Simulation summary

When gaseous FeS⁺ (sextet, cation of: iron monosulfide) is calculated with B2GP-PLYP-D3(BJ)//ωB97X-D3(BJ) (remark: the quartet is spin-contaminated, so the true gap may differ much; a ground state's spin is unsure), the electronic spin-state splitting E_quartet − E_sextet is 0.55 eV.